First-principles data

PbS<sub>6</sub>Si<sub>2</sub>Sn (No. 146) was studied in WC (remark: doubtful: it includes the strain energy of another functional's geometry), where its excess enthalpy over a mechanical mixture of R3c PbSiS<sub>3</sub> and R3c SnSiS<sub>3</sub> equals 1.043 meV/atom.